DFT results

At the SG4 level, the (10-10) surface of CdZn2S3 (P31m) (11.7 Å film) shows an EA of 3.78 eV. According to PBEsol+U, zinc diarsenide (001) (P4$_{3}$2$_{1}$2) (9.7 Å film) has an EA of 3.65 eV.